Computed values

- monoclinic HfO$_{2}$($\bar{1}$11) after fluorination to a coverage of 18.3 F/nm², one impact of a neutral 75 eV Ar atom, incident along the normal, aimed at a point 0.1 Å from the middle of the widest gap between the top atoms, on a line that passes 1.73 Å from F 1.0 Å above the top and 1.85 Å from F 0.3 Å above the top, slab at 0 K: r²SCAN molecular dynamics (remark: an atom too slow to escape was removed all the same; one trajectory, not a mean) end-of-run kinetic energy of the non-escaping atoms at t = 517 fs 9.33 eV, net potential energy gained by the end of the 517 fs simulation 20.80 eV, dissipated energy E$_{diss}$ from damping that mimics the surrounding solid (end of run, 517 fs) 27.09 eV